Computed values

Crystal & Symmetry & Case & Functional & Remark & Result & measured \\
\hline
LuGaO3 & P6_3/mmc & - & RPBE & - & reciprocal of the direction-averaged inverse hole effective mass 1.181 m₀ & - \\
ordered Cd0.8Zn0.2Se & I-4m2 & - & PBEsol+D3(BJ) & - & reciprocal of the direction-averaged inverse hole effective mass 0.179 m₀ & - \\
InGaSSe & P3m1 & biaxially strained by +1.5% in the (0001) plane & PBE+D3(BJ) & - & reciprocal of the direction-averaged inverse hole effective mass 0.185 m₀; energy relative to the unstrained structure 3.080 meV per atom; mean in-plane normal stress in the tension-positive convention 1.389 GPa & - \\
bismuth selenide (Bi2Se3) & Pnma & 6 GPa & GGA-PBE & - & reciprocal of the direction-averaged inverse hole effective mass 0.477 m₀ & Bi2Se3 (R-3m) at ambient pressure: hole mass = 0.125 m_e \\
MoSSe & - & sheet, +3% biaxial strain in its plane & WC & - & reciprocal of the direction-averaged inverse hole effective mass 2.289 m₀; energy relative to the unstrained structure 23.84 meV per atom; average in-plane stress σ2D (+ tensile, − compressive) 4.198 N/m & - \\
WMoO6 & Amm2 & at 4.5 GPa & GGA-PBEsol & doubtful & reciprocal of the direction-averaged inverse hole effective mass 1.572 m₀ & - \\
PbAl2ZrO6 & R32 & - & TPSS & - & reciprocal of the direction-averaged inverse hole effective mass 1.206 m₀ & - \\
Rb2ScAgCl6 & P4/mmm & uniaxial strain ∥ [110]: +3% & GGA-PBEsol & - & reciprocal of the direction-averaged inverse hole effective mass 0.818 m₀; energy relative to the unstrained structure 2.141 meV per atom; longitudinal stress in uniaxial tension (+) or compression (−) 0.876 GPa & - \\
molybdenum diselenide (MoSe2) & - & two-dimensional (2D) nanosheet, biaxially strained in plane by +1.5% & GFN1-xTB (tight binding) & - & reciprocal of the direction-averaged inverse hole effective mass 1.742 m₀; energy relative to the unstrained structure 4.243 meV per atom; average in-plane stress σ2D (+ tensile, − compressive) 1.351 N/m & - \\
CdZnNb2O7 & C2 & - & GGA-PBEsol & doubtful & reciprocal of the direction-averaged inverse hole effective mass 2.872 m₀ & - \\
CuAlI3Br & Cm & 1 GPa & DFT-LDA & - & reciprocal of the direction-averaged inverse hole effective mass 0.739 m₀ & - \\
YSc2In2N5 & Cmcm & - & GGA-PBE & doubtful & reciprocal of the direction-averaged inverse hole effective mass 0.601 m₀ & - \\
ScCu2InO4 & C2/m & biaxially strained by +3% in the (010) plane & r²SCAN & doubtful & reciprocal of the direction-averaged inverse hole effective mass 3.866 m₀ & - \\
Mg6CdZnO8 & P4/mmm & uniaxial strain ∥ [001]: -2% & GGA-PBE & - & reciprocal of the direction-averaged inverse hole effective mass 0.668 m₀ & - \\
TaNbO5 & P2/m & - & GGA-PBEsol & - & reciprocal of the direction-averaged inverse hole effective mass 1.739 m₀ & - \\
Ge4S3Se5 & C2 & - & GGA-PBE & doubtful & reciprocal of the direction-averaged inverse hole effective mass 1.679 m₀ & - \\
ordered Si0.25Ge0.75 & P3m1 & - & DFT-LDA & doubtful: the gap is so narrow that the bands may be inverted & reciprocal of the direction-averaged inverse hole effective mass 0.094 m₀ & - \\
Ba2TiSnO6 & P4mm & +1% biaxial strain in (001), no Poisson relaxation & GGA-PBE & doubtful & reciprocal of the direction-averaged inverse hole effective mass 1.140 m₀ & - \\
La3AgGeS7 & P6_3 & biaxially strained by +1% in the (0001) plane & r²SCAN & - & reciprocal of the direction-averaged inverse hole effective mass 1.125 m₀; energy relative to the unstrained structure 1.365 meV per atom; mean in-plane normal stress in the tension-positive convention 1.010 GPa & - \\
GaAlAs2 & Cm & - & PW91 & - & reciprocal of the direction-averaged inverse hole effective mass 0.160 m₀ & - \\
YScInN3 & Cm & +1.5% shear, axes [001] and [010] & r²SCAN & - & reciprocal of the direction-averaged inverse hole effective mass 0.496 m₀; energy relative to the unstrained structure 1.110 meV per atom; τ 1.818 GPa & - \\
sodium bismuth sulfide (NaBiS2) & I4_1/amd & +3% biaxial strain in (001), no Poisson relaxation & GGA-PBEsol & - & reciprocal of the direction-averaged inverse hole effective mass 0.192 m₀; energy relative to the unstrained structure 19.51 meV per atom; mean in-plane normal stress in the tension-positive convention 4.159 GPa & - \\
Mg5SSe3Te & Imm2 & - & r2SCAN+rVV10 & doubtful & reciprocal of the direction-averaged inverse hole effective mass 0.699 m₀ & - \\
Mg2STe & P4/mmm & - & GLLB-SC & doubtful & reciprocal of the direction-averaged inverse hole effective mass 0.425 m₀ & - \\